Task: estimate the r2SCAN shifted to the HSE06 gap result for La₂OSe₂ [P2₁/c].
Answer: refractive index extrapolated to infinite wavelength 2.48, ε∞ 6.14, index of refraction at 589 nm 2.64, birefringence in the long-wavelength limit 0.074, birefringence (λ = 589 nm) 0.093 and Abbe no. 12